Simulation summary

rev-vdW-DF2 run on Al2In2STe3 [P3m1, No. 156], (0001) plane strained biaxially by -1% finished: conduction-band effective mass = 0.13 mₑ
r2SCAN meta-GGA run on rutile stannic oxide, (100) plane strained biaxially by -1.5% finished: conduction-band effective mass = 0.23 mₑ [lab value: unstrained SnO2 (P42/mnm): electron mass = 0.3 m_e (density-of-states)]
DFT-LDA run on AlBN2 [P-4m2, No. 115] finished: conduction-band effective mass = 0.42 mₑ
r²SCAN+D3(BJ) run on C14H18Br2N2Pd [P-1], at 2 GPa (remark: doubtful) finished: conduction-band effective mass = 5.17 mₑ
r2SCAN meta-GGA run on Mg2Zn5Se2Te5 [R3m], on the lattice of Mg2Cd5Se2Te5 finished: conduction-band effective mass = 0.12 mₑ
r²SCAN+D3(BJ) run on eriochalcite (Cl2CuH4O2), pressure: 2.5 GPa (remark: doubtful) finished: conduction-band effective mass = 2.30 mₑ
r2SCAN meta-GGA run on CdPbSeTe [P4/nmm, No. 129] finished: conduction-band effective mass = 0.23 mₑ
HSEsol run on half-Heusler TiNiGe [F-43m], +2.4% uniaxial strain along [111] finished: conduction-band effective mass = 0.63 mₑ
rev-vdW-DF2 run on CaCl2SSr [P2/m, No. 10] finished: conduction-band effective mass = 0.71 mₑ
mTASK run on Ag2BaF2PbTe2 [P4mm, No. 99] finished: conduction-band effective mass = 0.84 mₑ
r²SCAN+D3(BJ) run on Pt2S3Se3Sn [P3m1, No. 156] finished: conduction-band effective mass = 0.50 mₑ
r2SCAN meta-GGA run on Al2InSb3 [Imm2, No. 44], sheared by +0.75% between the [010] and [100] axes (remark: doubtful) finished: conduction-band effective mass = 0.17 mₑ
HSE06 hybrid DFT run on CsLiZrF6 [P312], +3% biaxial strain in the (0001) plane (remark: doubtful) finished: conduction-band effective mass = 1.53 mₑ
TM run on Cd4PbSe5 [Imm2, No. 44], -1.5% strain applied along the [001] axis finished: conduction-band effective mass = 0.70 mₑ
r2SCAN meta-GGA run on Ag2ZnSiS4 [Pc], at 6 GPa finished: conduction-band effective mass = 0.24 mₑ
GAM run on CrH6Na3 [C2/m, No. 12] finished: conduction-band effective mass = 0.71 mₑ
DFT (PBEsol) run on Cd3Mg3SSe5 [Cm, No. 8] finished: conduction-band effective mass = 0.14 mₑ
TASK run on AsO6SbSr [P312, No. 149] finished: conduction-band effective mass = 0.56 mₑ
r²SCAN+D3(BJ) run on AlPSe [P21/m, No. 11] finished: conduction-band effective mass = 0.34 mₑ
r2SCAN meta-GGA run on AgAl3In2Se8 [P-4] finished: conduction-band effective mass = 0.21 mₑ
r2SCAN meta-GGA run on Al6As5Sb [R3, No. 146] (remark: doubtful) finished: conduction-band effective mass = 0.30 mₑ
SOGGA11 run on Sr3MgFe2O9 [P-3m1], -4.5% biaxial strain in the (0001) plane (remark: doubtful) finished: conduction-band effective mass = 2.00 mₑ
HSE06 hybrid DFT run on Tl2SeCl4Br2 [I4/mmm] finished: conduction-band effective mass = 0.53 mₑ
LAK run on LiPtTaZn [F-43m, No. 216] finished: conduction-band effective mass = 0.65 mₑ
HSE06+D3(BJ) run on BiSe2 [P-1] (remark: doubtful) finished: conduction-band effective mass = 0.16 mₑ
DFT (PBEsol) run on LaO6PtSb [P-31m, No. 162] finished: conduction-band effective mass = 0.65 mₑ
r2SCAN meta-GGA run on HfLu2O6Sr [R-3, No. 148] finished: conduction-band effective mass = 0.46 mₑ
r2SCAN meta-GGA run on GaHg2NaS4 [I-42m, No. 121], (001) plane strained biaxially by +2.25%, remaining dimensions unchanged finished: conduction-band effective mass = 0.14 mₑ
DFT (PBEsol) run on K2Li2HfS4 [C2/m], +3.38% shear strain between [010] and [001] (remark: doubtful) finished: conduction-band effective mass = 0.48 mₑ
HSE06 hybrid DFT run on cesium manganese tribromide [Pm-3m, No. 221], same cell size and shape as CsMnCl3 finished: conduction-band effective mass = 0.29 mₑ
rVV10 run on C9H3BCl4F2N2 [P-1] (remark: doubtful) finished: conduction-band effective mass = 2.93 mₑ
r2SCAN meta-GGA run on SrGeS2 [P4/mmm] finished: conduction-band effective mass = 0.17 mₑ